First-principles data

r2SCAN predicts that diffusion of the pair of substitutional Mn and a vacancy on Si sites along the (114)[1-10] symmetric tilt grain boundary in C11b MoSi2 (remark: not checked against measurements) has an energy change on moving the defect from bulk MoSi2 to the boundary (negative if energetically favourable) of -3.47 eV.
r²SCAN on HSE06 geometries predicts that a substitutional Au impurity at the Si site in 4H-SiC (P63mc, No. 186) (4H polytype, charge -2, spin 1/2, on the hexagonal site of Si, about Cs symmetry, nucleus: C with 3 Si at 1.81 to 1.84 Å and 1 Au at 2.14 Å, 2.14 Å from the atom with the most spin, mean of 2 alike) has a ∫(ρ↑ − ρ↓) dV over the atom's Voronoi cell of 0.230 electrons.
DD-r²SCAN predicts that Ir on Ga's site in zinc-blende GaP (F-43m) (net spin 0 μB at charge 0 and 1 μB at charge -1, in a metastable form at charge -1) (remark: the spin is unsure; a lower electronic state was found; such values missed their lab check) has an E(q = 0, R_eq of q = -1) − E(q = 0, R_eq of q = 0) of 0.25 eV, an electron–phonon coupling strength (Huang–Rhys factor) in charge state 0, from the geometry of charge state -1 of 16, an effective vibrational quantum ħΩ at charge 0 along the generalized coordinate Q between charge states 0 and -1 of 15 meV, an E(q = -1, R_eq of q = 0) − E(q = -1, R_eq of q = -1) of 0.17 eV, an electron–phonon coupling strength (Huang–Rhys factor) in charge state -1, from the geometry of charge state 0 of 11 and an effective vibrational quantum ħΩ at charge -1 along the generalized coordinate Q between charge states 0 and -1 of 14 meV.
r²SCAN + Kubo-Greenwood on PBEsol geometries gives randomly placed F atoms on Ni sites in NiAl (Pm-3m) (6.1 per 100 lattice sites, or 12% of the Ni sites, atoms at rest, averaged over directions) (remark: many defects may have changed form on relaxing) a ρ_res of 62.9 μΩ·cm and a specific residual resistivity of the defects ρ_0/c of 10 μΩ cm per % of sites.
LDA predicts that anatase TiO2 with 1 Zn for Ti and 2 interstitial H in 16 formula units (lowest arrangement found, stress-free, space group P1, the ideal anatase cell's axes a ≤ b, single domain at 0 K and fixed strain) (remark: the same calculation in r2SCAN+rVV10 missed its lab check) has an ε_r along b between E = −1 and +1 MV/cm of 49.5, a field-induced polarization at 1 MV/cm along the b axis, for the stiffer field polarity of 4.24 μC cm⁻², a stored energy density U under an electric field of 1 MV/cm in the less polarizable sense along b of 2.10 J/cm³, an induced polarisation along the b axis at 1 MV/cm (softer polarity) of 4.35 μC cm⁻² and a b-axis energy storage density (ESD) at 1 MV/cm in the softer sense of 2.18 J/cm³.
r2SCAN gives an O atom (bonded to 2 Ga and 1 Zn at 1.80 to 1.97 Å) in amorphous Ga-Zn-O with Ga:Zn = 2:1 (pristine structure from quench run 7) (remark: such values missed their lab check; a learned potential made the glass) a nuclear quadrupole coupling constant C_Q of ¹⁷O of 4.96 MHz and a η_Q of 0.33.
r²SCAN+rVV10 gives a loss peak (mostly the umbrella of CH3 bonded to Si) in the infrared difference spectrum (after less before, reacting groups only, field normal to the surface, 20 cm-1 line width) of the step O-SiMe3* + AlMe2(OiPr) → O-AlMe(OiPr)* + SiMe4 (earlier: SiMe3(NMe2) binds at O-H and loses NMe2 as HNMe2) on (101)-oriented alpha-cristobalite SiO2 with 4.9 Q3 Si-OH surface sites per nm² (cell area 1.6 nm²) (remark: not checked against measurements; the product may have lower forms) an infrared (IR) absorption intensity lost per simulation cell, as for one line of the same height of 15 km/mol.
r²SCAN ΔSCF gives Si on La's site next to Sr on La's site in hexagonal La2O3 (P-3m1) (charge 0, atom: O with 1 Si at 1.65 Å, 2 La at 2.62 to 2.63 Å and 1 Sr at 2.90 Å, 1.6 Å from the defect) (remark: such values missed their lab check) an O 1s core-level shift relative to the same site in the perfect crystal of 1.02 eV, an O 1s core-level shift with respect to the site-averaged pristine bulk value of 1.15 eV, an initial-state term of ΔE_B(O 1s) (defective minus perfect crystal, same site) of 0.38 eV and a core-hole screening component of the oxygen 1s XPS chemical shift vs. the same crystallographic site in the defect-free crystal of 0.64 eV.
HSE06 predicts that a pair made of a substitutional F impurity at the O site and a substitutional N impurity at the O site in HfZrO4 (hafnium zirconium oxide) (Pc, No. 7) (polar orthorhombic phase, Hf and Zr in alternate (001) planes, charge -1, spin 1/2, on the O site with 1 Hf and 2 Zr at a mean 2.11 Å and the O site with 2 Hf and 2 Zr at a mean 2.19 Å, about C1 symmetry, nucleus: O with 2 Zr at 2.01 to 2.20 Å and 1 Hf at 2.08 Å, 2.2 Å from the atom with the most spin) has a ¹⁷O HFC principal value A_ii (lowest in magnitude) of -0.99 MHz, a principal component of A(¹⁷O) with the second-largest magnitude of -1.43 MHz, a largest-magnitude principal value of the ¹⁷O hyperfine tensor of -12.5 MHz and a core contribution to the ¹⁷O Fermi contact term of 2.16 MHz.
PW6B95-D3(BJ)//ωB97X-D3(BJ) predicts that the exit-channel complex of the gas-phase MoO2I2 + Al(C2H5)3 → MoO2(C2H5)I + Al(C2H5)2I ligand exchange (calculated as a singlet) (remark: not checked against measurements) has a ΔH(298 K) relative to separated reactants of -167.2 kJ mol⁻¹.
DD-PBE0 on HSE06 geometries predicts that Zn on Ga's site next to a vacancy of As in zinc-blende GaAs (F-43m) (charge +1, spin 1/2, about Cs symmetry, nucleus: As with 4 Ga at 2.45 to 2.47 Å, 2.45 Å from the atom with the most spin) (remark: this charge is never the stable one) has a ⁷⁵As nuclear quadrupole coupling constant of 22.5 MHz and a ∫(ρ↑ − ρ↓) dV over the atom's Voronoi cell of 0.044 electrons.
PBE0-D3(BJ) on r²SCAN+rVV10 geometries predicts that one triplet O2 molecule in amorphous phase of La2Si2O7 (one amorphous cell, at the diffusion path's bottleneck, nearest atom 1.36 Å from its center in the gas-free matrix, minimum penetrant–matrix distance O–O 2.51 Å) (remark: not checked against measurements; a learned potential made the glass; bonds of the glass change; the search can miss sites where the gas takes an electron or reacts; a lower path may be missing) has an activation energy for permeation, from the gas phase to the top of the easiest path through the glass of 2.87 eV and a percolation barrier for diffusion through the glass, measured from the deepest site of 2.79 eV.
HSE06 predicts that a pair made of a substitutional Sc impurity at the Hf site and a Cu interstitial defect in m-HfO2 (charge +1, spin 1/2, about C1 symmetry, nucleus: Cu with 4 O at 1.90 to 1.93 Å, 1 Sc at 2.51 Å and 1 Hf at 2.59 Å, part of the defect and with the most spin) (remark: transition-metal guests' couplings missed their lab check; much of the isotropic part may be the PAW potential's error; the orbital term is left out, and may be large) has a ⁶³Cu A-tensor eigenvalue with the smallest absolute value of -105 MHz, a principal copper-63 hyperfine component of intermediate magnitude of -110 MHz, a ⁶³Cu hyperfine A-tensor eigenvalue with the largest absolute value of -889 MHz and a ⁶³Cu Fermi contact term due to core polarisation of -195 MHz.
RPBE//r²SCAN+rVV10 gives the reaction NH3(g) + Cl* → NH2* + HCl(g) (exchange with a surface group; the molecule's H atom bonds to the surface group's Cl atom, and the rest of the molecule stays on the surface) at a surface Al atom on (10-10)-oriented AlN surface, otherwise free of adsorbates (H* on a neighboring N, 1.23 nm² periodic cell) (remark: not checked against measurements) an adsorption energy prior to reaction (negative values indicate binding) of -1.54 eV, a final-state energy with the by-product desorbed, referenced to the isolated reactants of 1.35 eV, a reaction energy ΔE from non-interacting reactants to adsorbed products, desorption not included of 1.02 eV and an energy required to desorb the gaseous product of 0.33 eV.
r²SCAN ΔSCF on r²SCAN+rVV10 geometries gives a surface Pt atom (bonded to 9 Pt, and to O of the adsorbate; 0.1 Å above the adsorbate-free surface's top heavy atom) beside intact adsorbed MoO2Cl2 on clean Pt(111) surface (adsorption density 0.94 nm⁻²) (remark: its lab check passed, but had no case like this; partly dissociated, with a bond stretched by over 18%) a Pt 4f7/2 binding energy (referenced to the Fermi level, calibrated to one measured line) of 71.23 eV, a Pt 4f7/2 binding energy shift relative to the substrate peak of 0.17 eV, an initial-state Pt 4f7/2 chemical shift referenced to the substrate signal of 0.13 eV and a Pt 4f7/2 final-state shift vs. the substrate line of 0.04 eV.
RPBE//rev-vdW-DF2 gives the surface step CH3OH* → CH3* + OH* on Rh (111) precovered by 1.9 (Cp) per nm² (surface cell area 1.57 nm²) (remark: a lower path, on which other bonds change too, may exist) a reaction barrier measured from the adsorbed reactant of 2.32 eV, a reverse E_a relative to isolated adsorbed products of 2.16 eV and a transition-state energy referenced to the vapor-phase reactant of 2.32 eV.